Computed values

hexagonal NbOSe [P6$_{3}$mc]
functional: PBE+D3(BJ)
a: 3.190 Å
c-axis length: 11.24 Å
D$_{calc}$: 6.300 g cm⁻³
average distance from each atom to its closest neighbor: 2.260 Å
average layer spacing d$_{avg}$: 5.620 Å